We ran GGA-PBE on a two-dimensional crystal of iron trichloride (remark: not the ground state) and found that its average nearest-neighbor distance is 2.403 angstrom, its distance between the outermost atomic planes is 2.762 angstrom, its a-axis lattice constant is 6.193 angstrom and its average of the 6 shortest interatomic distances from the Fe site is 2.403 angstrom.
We ran PBE+D3(BJ) on TaMoS$_4$ (space group P$\bar{6}$m2, no. 187) (under +1.5% shear between [1$\bar{1}$00] and [11$\bar{2}$0]) and found that its DOS near E$_F$ (about ±0.2 eV) is 0.386 states/eV per atom, its energy difference ΔE with respect to the unstrained lattice is 1.030 meV/atom and its shear stress is 1.159 GPa.
We ran MACE-MPA-0 (machine-learned potential) on B2 PtTi (space group Pm$\bar{3}$m, no. 221) and found that its c$_{11}$ is 93.48 GPa, its c$_{12}$ is 162.8 GPa and its c$_{44}$ is 51.93 GPa.
When RbNiZn$_3$F$_9$ (space group P$\bar{6}$c2, no. 188) is calculated with PBE+U, the highest spin magnetic moment among all atomic sites is 1.840 μ_B.
When TaNbMo$_2$S$_8$ (space group Pm, no. 6) (-3.6% [010] uniaxial strain) is calculated with rev-vdW-DF2, the DOS near E$_F$ (about ±0.4 eV) is 0.506 states/eV per atom.
We ran GGA-PBE on antiperovskite Fe$_3$PdN and found that its net magnetization is 1.64 μ_B/atom.
We ran GGA-PBEsol on Cd5ZnS3Se3 (space group P3m1) and found that its computed smallest valence-to-conduction band gap at the same k-point is 0.560 eV.
We ran EAM (force field) on D03 Cu$_3$Al and found that its bulk modulus K is 119 GPa.
When TaSi$_4$C$_5$ (space group Imm2, no. 44) is calculated with PET-MAD-S 1.6 (machine-learned potential), the lowest optical-branch frequency at the BZ center (negative for an imaginary mode) is 139.1 cm-1.
We ran GGA-PBEsol on LiNbO$_2$S (space group Cc, no. 9) ((001) biaxial strain, ε = +2.25%) and found that its a-axis lattice constant is 9.737 angstrom, its unit-cell parameter b is 5.777 angstrom, its c lattice constant is 6.076 angstrom, its volumetric mass density is 4.031 g/cm³, its average nearest-neighbor distance is 2.019 angstrom and its minimum first-shell coordination distance d$_{min}$ of Nb is 1.845 angstrom.
We ran r²SCAN on RbMnVF$_6$ (space group Imma, no. 74) and found that its net magnetization is 0.00 μ_B/atom.
When fluorite-type tin(IV) oxide (space group Fm$\bar{3}$m, no. 225) is calculated with PW91, the computed E$_{gap}$ is 0.00 eV. As measured, SnO2 (phase not stated) has a band gap of 3.6 eV (macroscopic bulk).
We ran MACE-MPA-0 (machine-learned potential) on Cd$_6$S$_5$Se (space group P3m1, no. 156) ((10$\bar{1}$0) biaxial strain, ε = +0.8%) and found that its atomic volume is 27.1 Å3/atom.
We ran PBEsol0 on Sc$_4$InN$_5$ (space group R$\bar{3}$m, no. 166) and found that its computed E$_{gap}$ is 2.11 eV.
We ran DFT-LDA on AlB3Sb4 (space group P-43m) (+6.75% shear strain between [001] and [110]) (remark: doubtful: it includes the strain energy of another functional's geometry) and found that its energy difference ΔE with respect to the unstrained lattice is 18.72 meV/atom.
We ran PET-OMat-S (machine-learned potential) on zinc-blende cadmium(II) selenide (remark: without LO-TO splitting) and found that its highest optical phonon frequency at Γ is 155 cm-1. Experimentally, CdSe (F-43m) has a zone-centre TO phonon of 169 cm⁻¹ (zincblende, 300 K).
When CdSc$_2$S$_4$ (space group Ama2, no. 40) is calculated with DFT-LDA, the ΔE$_f$ is -1.49 eV/atom.
When perovskite barium zirconium trisulfide ((010) biaxial strain, ε = -4.5%) is calculated with GGA-PBE, the computed smallest valence-to-conduction band gap at the same k-point is 0.552 eV. Measurements on unstrained BaZrS3 (perovskite, Pnma) find a band gap of 1.73 eV (direct, UV-Vis and photoluminescence).
We ran r²SCAN on Hg4Se3Te (space group Pmm2) (remark: without LO-TO splitting) and found that its highest optical phonon frequency at Γ is 166 cm-1.
When hexagonal yttrium disilicide ((0001) biaxial strain, ε = +1%) is calculated with GGA-PBEsol, the lowest optical-branch frequency at the BZ center (negative for an imaginary mode) is 145.5 cm-1.
When GaAlAsSb (space group R3m, no. 160) is calculated with GGA-PBEsol, the volumetric mass density is 4.709 g/cm³, the average nearest-neighbor distance is 2.524 angstrom, the a-axis lattice constant is 4.181 angstrom, the c lattice constant is 41.01 angstrom and the average of the 4 shortest interatomic distances from the As site is 2.511 angstrom.
When a two-dimensional crystal of Sb$_2$SeTe$_2$ is calculated with HSEsol, the computed smallest valence-to-conduction band gap at the same k-point is 1.185 eV.
We ran r²SCAN on berthierite (FeSb2S4) (space group Pnma) (+2.4% biaxial strain in the (001) plane, other dimensions held) and found that its average nearest-neighbor distance is 2.379 angstrom, its minimum first-shell coordination distance d$_{min}$ of Fe is 2.266 angstrom and its maximum distance from Fe to its first-shell neighbors is 2.424 angstrom.
We ran DFT-LDA on K$_6$ZnS$_4$ (space group P6$_3$mc, no. 186) and found that its computed smallest valence-to-conduction band gap at the same k-point is 1.859 eV.